{"formula": "individual In atom on the (110) surface of Cu", "xc": "r²SCAN+rVV10", "remark": "this method missed its lab check on metal adatoms", "adsorption energy from the free atom (negative if bound) [eV]": -3.350}